Computed values

Ti6CN2 in P42/mnm, (001) surface, 18.2 Å film by PET-MAD-S 1.6 (machine-learned potential) → surface energy per unit area 2.86 J/m²
Mo2RuAl5 in P4/mmm by HSE12s → density of states within about 0.4 eV of the Fermi energy 0.477 states/eV per atom
Pd3Cu7 in C2/m by DFT-PBEsol → heat of formation -0.10 eV atom⁻¹
Pd7Cu5 in C2/m, (100) surface, 3.6 Å film by vdW-DF-cx (remark: doubtful) → density of states within about 0.2 eV of the Fermi energy 1.225 states/eV per atom